Computed values

## Sc₂V₂O₇ [C2/m, monoclinic], S_{O} center (2-fold site), S doping level: 14.3%
HSE06 results
calculated highest occupied to lowest unoccupied eigenvalue gap: 1.239 eV
total spin magnetic moment of the cell: 2 Bohr magnetons
largest single-site spin moment (m_max): 0.920 Bohr magnetons

## Ni₆InSn [P6̄m2, hexagonal], neutral In_{Ni} center (site 1 of 2), relative to the pure elements, supercell of 24 atoms
AM05 results
remark: doubtful: it includes the strain energy of another functional's geometry
formation energy: 0.75 eV

## NiAgSe₃(010) surface [C2/m, monoclinic], film 11.6 angstroms in thickness
BEEF-vdW results
work function Φ: 5.38 eV

## Mn₂CoAl(110) surface [P4mm, tetragonal], film 8.0 angstroms in thickness
BEEF-vdW results
density of states within about 0.2 eV of the Fermi energy: 0.767 states/eV per atom
electron spin polarization in an energy window around EF: -7.74 %
largest single-site spin moment (m_max): 3.648 Bohr magnetons

## CsCl-type GdCu(110) surface, film 9.7 angstroms in thickness
HSEsol results
remark: doubtful: it includes the strain energy of another functional's geometry
surface energy: 1.06 J/m2

## InNbO4 [P2/c], Ga substituting for Nb, 1 in 4
r²SCAN+D3(BJ)-ATM results
substitutional energy: 7.95 eV

## scandium digermanide (ScGe₂) [Cmcm, orthorhombic], (001) surface, film 3.8 angstroms in thickness
HSE06 results
work function Φ: 3.73 eV

## Pb₄SnSe₂Te₃(010) surface [Imm2, orthorhombic], film 9.5 angstroms in thickness
r2SCAN results
calculated direct gap Eg,dir: 1.018 eV

## Ti₄C₃As [C2/m, monoclinic]
PBEsol results
mean atomic volume: 11.5 Å³ per atom

## ScRuAl₅ [P4/mmm, tetragonal], Co_{Ru} center, 1 out of 4
r2SCAN results
density of states within about 0.4 eV of the Fermi energy: 0.340 states/eV per atom

## Y₂ScGe₂(100) surface [P4/mbm, tetragonal], film 10.9 angstroms in thickness
LDA results
work function Φ: 3.27 eV

## RbKSe₅ [Cm, monoclinic]
DD-RSH-CAM results
calculated largest energy gap near the Fermi level: 1.727 eV
calculated highest occupied to lowest unoccupied eigenvalue gap: 1.727 eV